First-principles data

revPBE run on Zr2AlN3 (space group I4/mmm), (001) surface, 13.3 Å film finished: work function = 0.66 eV
DFT-PBEsol run on K2AgAs (space group No. 63) finished: calculated energy band gap = 1.01 eV
DFT-PBE run on AgCuSnSe3 (space group Cm), (010) surface, 8.3 Å film (remark: doubtful: it includes the strain energy of another functional's geometry) finished: γ_surf = 0.22 J/m2
WC run on Si3H, two-dimensional crystal, bromine replacing the outermost hydrogen finished: calculated minimum direct energy gap = 1.408 eV
r2SCAN+D3(BJ) run on TaMo3S8 (space group No. 25), O(i)× defect, 24-atom supercell finished: density of states within about 0.4 eV of the Fermi energy = 0.205 states/eV per atom
LDA (VWN) run on (10-10)-oriented hcp magnesium surface (space group No. 194), film 16.5 angstroms in thickness (remark: doubtful: it includes the strain energy of another functional's geometry) finished: γ_surf = 0.71 J/m2 [measured: Mg (P63/mmc): mean surface energy 0.79 J/m²]
PET-OMat-S (machine-learned potential) run on Ti3CN2 (space group No. 164), v(Ti)× defect (next to 6 N), 24-atom supercell, elemental reference states finished: ΔE_f = 3.99 eV
DFT-PBEsol run on In2GaAlO6 (space group R3), neutral O vacancy (site 2 of 2), 40-atom cell, from the pure elements finished: ΔE_f = 4.62 eV